* methylated amorphous SiO2 (a model of SiOCH), with 2.8 Si-CH3 and 1.4 OH per nm², (ethylcyclopentadienyl)(pyrrolyl)ruthenium adsorbed, 1.45 nm² cell: transition-state theory on rev-vdW-DF2//r2SCAN+rVV10 (remark: not checked against measurements; one patch of a glass that a learned potential made; the slab may have a lower form) Arrhenius E_des for intact molecular desorption at 250 °C 0.92 eV, log10(k_des/s⁻¹) for molecular desorption at 150 °C 7.5, log10(k_des/s⁻¹) for molecular desorption at 250 °C 9.6, log10(k_des/s⁻¹) for molecular desorption at 350 °C 11.0, log10(k_des/s⁻¹) for molecular desorption at 450 °C 12.0
* amorphous Al₂O₃ with 7.2 OH/nm², MoCl5 adsorbed on a full inhibitor layer of butylsilane (bound by SiH3(nBu) + H* → SiC4H11* + H2; 2.7 per nm²), lateral cell area: 1.11 nm²: transition-state theory on rev-vdW-DF2//r2SCAN+rVV10 (remark: not checked against measurements; one patch of a glass that a learned potential made; the slab has a lower form; with estimated vibrations) Arrhenius E_des for intact molecular desorption at 400 °C 0.78 eV, log10(k_des/s⁻¹) for molecular desorption at 250 °C 11.1, log10(k_des/s⁻¹) for molecular desorption at 400 °C 12.8
* Ru (0001), bare, tetrakis(dimethylamido)hafnium adsorbed on a full inhibitor layer of pyridine (bound by pyridine → pyridine*; 2.5 per nm²), less one molecule per cell,, lateral cell area: 1.57 nm²: transition-state theory on rev-vdW-DF2//r2SCAN+rVV10 (remark: not checked against measurements; with estimated vibrations) Arrhenius E_des for intact molecular desorption at 250 °C 0.89 eV, log10(k_des/s⁻¹) for molecular desorption at 150 °C 8.5, log10(k_des/s⁻¹) for molecular desorption at 250 °C 10.5, log10(k_des/s⁻¹) for molecular desorption at 350 °C 11.9
* W (110), bare, (diethylamino)trimethylsilane adsorbed, lateral cell area: 1.13 nm²: transition-state theory on optB88-vdW//r2SCAN+rVV10 (remark: not checked against measurements) Arrhenius E_des for intact molecular desorption at 250 °C 0.93 eV, log10(k_des/s⁻¹) for molecular desorption at 150 °C 7.9, log10(k_des/s⁻¹) for molecular desorption at 250 °C 10.0, log10(k_des/s⁻¹) for molecular desorption at 350 °C 11.5, log10(k_des/s⁻¹) for molecular desorption at 450 °C 12.5
* amorphous TiO2 with 4.1 OH per nm², HfCl4 adsorbed on a full inhibitor layer of acetylacetone (enol) (bound by Hacac + OH* → C5H7O2* + H2O; 2.0 per nm²), 1.46 nm² cell: transition-state theory on optB88-vdW//r2SCAN+rVV10 (remark: not checked against measurements; one patch of a glass that a learned potential made; with estimated vibrations) Arrhenius E_des for intact molecular desorption at 250 °C 1.88 eV, log10(k_des/s⁻¹) for molecular desorption at 150 °C -4.1, log10(k_des/s⁻¹) for molecular desorption at 250 °C 0.2, log10(k_des/s⁻¹) for molecular desorption at 350 °C 3.1
* amorphous Si₃N₄, surface groups: 4.3 NH₂/nm² + 4.3 NH/nm², HfCl4 adsorbed on a full inhibitor layer of HCOOH (bound by HCOOH + NH2* → CHO2* + NH3; 4.3 per nm²), lateral cell area: 1.16 nm²: transition-state theory on optB88-vdW//r2SCAN+rVV10 (remark: not checked against measurements; one patch of a glass that a learned potential made; the slab has a lower form; with estimated vibrations) Arrhenius E_des for intact molecular desorption at 250 °C 1.58 eV, log10(k_des/s⁻¹) for molecular desorption at 150 °C -1.7, log10(k_des/s⁻¹) for molecular desorption at 250 °C 1.9, log10(k_des/s⁻¹) for molecular desorption at 350 °C 4.3
* Cu (111), bare, aniline adsorbed, lateral cell area: 0.88 nm²: transition-state theory on optB88-vdW//r2SCAN+rVV10 (remark: not checked against measurements) Arrhenius E_des for intact molecular desorption at 250 °C 0.86 eV, log10(k_des/s⁻¹) for molecular desorption at 150 °C 6.9, log10(k_des/s⁻¹) for molecular desorption at 250 °C 8.9, log10(k_des/s⁻¹) for molecular desorption at 350 °C 10.2, log10(k_des/s⁻¹) for molecular desorption at 450 °C 11.1
* amorphous HfO₂ with 6.7 OH/nm², aniline adsorbed, lateral cell area: 1.19 nm²: transition-state theory on ωB97M-V//r2SCAN+rVV10 (remark: not checked against measurements; one patch of a glass that a learned potential made) Arrhenius E_des for intact molecular desorption at 250 °C 1.37 eV, log10(k_des/s⁻¹) for molecular desorption at 150 °C 1.9, log10(k_des/s⁻¹) for molecular desorption at 250 °C 5.1, log10(k_des/s⁻¹) for molecular desorption at 350 °C 7.2, log10(k_des/s⁻¹) for molecular desorption at 450 °C 8.7
* Mo (110), bare, (diisopropylamino)silane adsorbed on a full inhibitor layer of aniline (bound by aniline → C6H6N* + ½ H2; 2.6 per nm²), less one molecule per cell,, lateral cell area: 1.54 nm²: transition-state theory on rev-vdW-DF2//r2SCAN+rVV10 (remark: not checked against measurements; with estimated vibrations) Arrhenius E_des for intact molecular desorption at 250 °C 3.17 eV, log10(k_des/s⁻¹) for molecular desorption at 150 °C -19.1, log10(k_des/s⁻¹) for molecular desorption at 250 °C -11.8, log10(k_des/s⁻¹) for molecular desorption at 350 °C -7.0
* bare Pt(111), aniline adsorbed, 1.07 nm² cell: transition-state theory on r2SCAN+rVV10 (remark: its electronic state is in doubt) Arrhenius E_des for intact molecular desorption at 250 °C 2.62 eV, log10 of the prefactor of molecular desorption in s⁻¹ at 250 °C 19.7, log10(k_des/s⁻¹) for molecular desorption at 150 °C -11.6, log10(k_des/s⁻¹) for molecular desorption at 250 °C -5.6, log10(k_des/s⁻¹) for molecular desorption at 350 °C -1.5, log10(k_des/s⁻¹) for molecular desorption at 450 °C 1.4
* hydroxylated m-ZrO₂(1̄11), bridging OH coverage 4.5 nm⁻², butanal adsorbed, lateral cell area: 1.33 nm²: transition-state theory on ωB97M-V//r2SCAN+rVV10 (remark: not checked against measurements; includes a rearrangement of the surface) Arrhenius E_des for intact molecular desorption at 250 °C 1.11 eV, log10(k_des/s⁻¹) for molecular desorption at 150 °C 4.8, log10(k_des/s⁻¹) for molecular desorption at 250 °C 7.3, log10(k_des/s⁻¹) for molecular desorption at 350 °C 9.0, log10(k_des/s⁻¹) for molecular desorption at 450 °C 10.2
* native oxide of tungsten, modeled as amorphous WO₃ with 4.1 OH per nm², HfCl4 adsorbed on a full inhibitor layer of (dimethylamino)trimethylsilane (bound by SiMe3(NMe2) + H* → SiC3H9* + C2H7N; 2.7 per nm²), less one molecule per cell,, lateral cell area: 1.46 nm²: transition-state theory on optB88-vdW//r2SCAN+rVV10 (remark: not checked against measurements; one patch of a glass that a learned potential made; with estimated vibrations) Arrhenius E_des for intact molecular desorption at 250 °C 1.15 eV, log10(k_des/s⁻¹) for molecular desorption at 150 °C 4.0, log10(k_des/s⁻¹) for molecular desorption at 250 °C 6.6, log10(k_des/s⁻¹) for molecular desorption at 350 °C 8.4
* pristine TiN(100), Mo(C6H6)2 adsorbed on a full inhibitor layer of acetylacetone (enol) (bound by Hacac → C5H7O2* + ½ H2; 3.4 per nm²), lateral cell area: 1.78 nm²: transition-state theory on r2SCAN+rVV10 (remark: not checked against measurements; a structure isn't fully relaxed; its electronic state is in doubt; with estimated vibrations) Arrhenius E_des for intact molecular desorption at 250 °C 0.49 eV, log10 of the prefactor of molecular desorption in s⁻¹ at 250 °C 16.4, log10(k_des/s⁻¹) for molecular desorption at 150 °C 10.6, log10(k_des/s⁻¹) for molecular desorption at 250 °C 11.7, log10(k_des/s⁻¹) for molecular desorption at 350 °C 12.5
* amorphous-like RuO₂ layer on Ru(0001) with 3.8 surface OH per nm² (modelling Ru's native oxide), TiCl4 adsorbed, lateral cell area: 1.57 nm²: transition-state theory on rev-vdW-DF2//r2SCAN+rVV10 (remark: not checked against measurements; a structure isn't fully relaxed; its electronic state is in doubt; one patch of a glass that a learned potential made; the reference surface relaxed to a lower form) Arrhenius E_des for intact molecular desorption at 250 °C 1.91 eV, log10(k_des/s⁻¹) for molecular desorption at 150 °C -5.6, log10(k_des/s⁻¹) for molecular desorption at 250 °C -1.2, log10(k_des/s⁻¹) for molecular desorption at 350 °C 1.7, log10(k_des/s⁻¹) for molecular desorption at 450 °C 3.8